DFT results

Calculations on MgIn2 [I4/mmm] with DFT-r2SCAN yield a density of states within about 0.2 eV of the Fermi level of 0.383 states/eV per atom, a mean Fermi velocity of 12.13 10⁵ m/s, an elastic constant C11 of 62.21 GPa, an elastic constant C12 of 34.97 GPa, an elastic constant C13 of 35.02 GPa and an elastic constant C33 of 72.22 GPa.
With SevenNet-l3i5 (machine-learned potential), we obtain for Pb2SnMgTe4 [C2/m] (remark: without LO-TO splitting) a top optical phonon of 167 cm⁻¹.